Simulation summary

A gadolinium-on-aluminum substitution in cubic ordered In₀.₇₅Al₀.₂₅As (space group P-43m, cubic) (alloy with ordered site occupancies) was studied in HSE06, where its distance from the Gd atom to its nearest neighbour, As (charge 0) equals 2.78 Å and its displacement of the Gd atom from the lattice site (charge 0) equals 0.03 Å.